{"compound": "Ge3 Se2 Sn2 Te3", "space_group": "C2/m", "method": "HSE06", "formation energy [eV per atom]": -0.1}
{"compound": "Ge1 Rh5", "space_group": "C2/m", "system": "at 3 GPa", "method": "PBEsol", "theoretical bandgap [eV]": 0.0}